Simulation summary

1. orthorhombic Sr3Ag4Sb4 (space group Immm): r²SCAN+rVV10 resistivity–mean free path product along the worst axis 360 ×10⁻¹⁶ Ω m²
2. orthorhombic YMg3Pd2 (space group Immm): r2SCAN meta-GGA resistivity–mean free path product along the worst axis 32.4 ×10⁻¹⁶ Ω m²
3. Sc4Pd2Pt3 (space group C2/m): r2SCAN meta-GGA resistivity–mean free path product along the worst axis 19.6 ×10⁻¹⁶ Ω m²
4. tetragonal Y5Pd2Ag (space group I4/mcm): r2SCAN meta-GGA resistivity–mean free path product along the worst axis 30.8 ×10⁻¹⁶ Ω m², degree of transport spin polarisation 2 %
5. orthorhombic CaAu3Al2 (space group Pnma): r2SCAN meta-GGA resistivity–mean free path product along the worst axis 23.6 ×10⁻¹⁶ Ω m²
6. BaMgAgAl (space group R3m): r2SCAN meta-GGA resistivity–mean free path product along the worst axis 34.6 ×10⁻¹⁶ Ω m²
7. V2MoO6 (space group P42/mnm): r²SCAN+U resistivity–mean free path product along the worst axis 41.1 ×10⁻¹⁶ Ω m², degree of transport spin polarisation 100 %
8. Sc4Ni3Al16 (space group P4/mmm): r2SCAN meta-GGA resistivity–mean free path product along the worst axis 51.6 ×10⁻¹⁶ Ω m²
9. rhombohedral Ba6Co2ON6 (space group R-3): r2SCAN meta-GGA resistivity–mean free path product along the worst axis 258 ×10⁻¹⁶ Ω m², degree of transport spin polarisation 100 %
10. monoclinic Ti6ON5 (space group C2/m): r2SCAN meta-GGA resistivity–mean free path product along the worst axis 12.8 ×10⁻¹⁶ Ω m²
11. LaAu2Zn (space group Pnma): r2SCAN meta-GGA resistivity–mean free path product along the worst axis 32.2 ×10⁻¹⁶ Ω m²
12. orthorhombic ZrFeAs (space group Pnma): r2SCAN meta-GGA resistivity–mean free path product along the worst axis 38.2 ×10⁻¹⁶ Ω m²
13. tetragonal La2Pt3AlGe4 (space group P-4m2): r2SCAN meta-GGA resistivity–mean free path product along the worst axis 32.4 ×10⁻¹⁶ Ω m²
14. monoclinic Sc8IrAu2 (space group C2/m): r2SCAN meta-GGA resistivity–mean free path product along the worst axis 72.9 ×10⁻¹⁶ Ω m², degree of transport spin polarisation 68 %
15. orthorhombic TaNb2 (space group Cmmm): r2SCAN meta-GGA resistivity–mean free path product along the worst axis 5.60 ×10⁻¹⁶ Ω m²
16. tetragonal HfTi2Pd (space group P4mm): r2SCAN meta-GGA resistivity–mean free path product along the worst axis 21.4 ×10⁻¹⁶ Ω m²
17. monoclinic Ti2Pt3Cu2 (space group C2/m): r2SCAN meta-GGA resistivity–mean free path product along the worst axis 18.8 ×10⁻¹⁶ Ω m²
18. rhombohedral CuSc2SeS3 (space group R-3m): r2SCAN meta-GGA resistivity–mean free path product along the worst axis 29.0 ×10⁻¹⁶ Ω m²
19. tetragonal La2Pd3ZnSn4 (space group P-4m2): r2SCAN meta-GGA resistivity–mean free path product along the worst axis 30.5 ×10⁻¹⁶ Ω m²
20. orthorhombic NbReSi (space group Ima2): r2SCAN meta-GGA resistivity–mean free path product along the worst axis 46.5 ×10⁻¹⁶ Ω m²
21. monoclinic Ca5Ni2 (space group C2/c): r2SCAN meta-GGA resistivity–mean free path product along the worst axis 36.9 ×10⁻¹⁶ Ω m²
22. PtAg3 (space group P4/mmm): r2SCAN meta-GGA resistivity–mean free path product along the worst axis 13.8 ×10⁻¹⁶ Ω m²
23. tetragonal Sc5Mg4Al (space group P4/mmm): r2SCAN meta-GGA resistivity–mean free path product along the worst axis 23.9 ×10⁻¹⁶ Ω m², degree of transport spin polarisation 3 %
24. tetragonal BaNi2As2: r2SCAN meta-GGA resistivity–mean free path product along the worst axis 30.0 ×10⁻¹⁶ Ω m²